First-principles data

Meep, on r²SCAN run on Ni₄Ru₂Rh [I4/mmm] finished: wire-grid extinction ratio at 365 nm = 31.3 dB, wire-grid transmittance at 365 nm = 77 %
Meep, on r²SCAN run on Zr₂OsPtSb₂ [P2₁/m] finished: wire-grid extinction ratio at 365 nm = 35.3 dB, wire-grid transmittance at 365 nm = 64 %
Meep, on PBEsol run on Dy3PbB [Pm-3m], gap: HSE06, wavelength: 365, period: 100, width: 30, height: 150 finished: wire-grid extinction ratio at 365 nm = 37.2 dB, wire-grid transmittance at 365 nm = 70 %
Meep, on r²SCAN run on TiW₃Cu [P4/nmm] finished: wire-grid extinction ratio at 365 nm = 36.9 dB, wire-grid transmittance at 365 nm = 65 %
Meep, on r²SCAN with the gap of HSE06 run on skutterudite Ge₃Ir₂Se₃ finished: wire-grid extinction ratio at 365 nm = 37.6 dB, wire-grid transmittance at 365 nm = 51 %
Meep, on r²SCAN+rVV10 with the gap of HSE06 run on RuIr₄Te₆Se₄ [C2/m] finished: wire-grid extinction ratio at 365 nm = 57.4 dB, wire-grid transmittance at 365 nm = 59 %
Meep, on r²SCAN run on IrSi2 [Cmce] finished: wire-grid extinction ratio at 365 nm = 33.3 dB, wire-grid transmittance at 365 nm = 64 %
Meep, on r²SCAN run on CuRuSe₄ [P2₁/c] finished: wire-grid extinction ratio at 365 nm = 31.7 dB, wire-grid transmittance at 365 nm = 65 %
Meep, on r²SCAN run on Ta2W3Si10 [Cccm] finished: wire-grid extinction ratio at 365 nm = 53.2 dB, wire-grid transmittance at 365 nm = 55 %
Meep, on r²SCAN run on Zr₂C (dizirconium carbide) [P4₂/mnm] finished: wire-grid extinction ratio at 365 nm = 24.4 dB, wire-grid transmittance at 365 nm = 67 %
an index that was given by hand run on TaPt₂ [Immm], gap: HSE06, wavelength: 365, period: 100, width: 30, height: 150 (remark: with an index that was given by hand) finished: wire-grid extinction ratio at 365 nm = 56.9 dB, wire-grid transmittance at 365 nm = 58 %, film's refractive index n at 365 nm = 3.99, film's extinction coefficient k at 365 nm = 2.63
Meep, on r²SCAN run on MgV₂B₆ [P6/mmm] finished: wire-grid extinction ratio at 365 nm = 23.6 dB, wire-grid transmittance at 365 nm = 65 %